First-principles data

Formula & Symmetry & Theory & Density of states within about 0.4 eV of the Fermi energy [states/eV per atom] \\
\hline
Hf$_2$Ru$_6$C & No. 225 & AM05 & 1.054 \\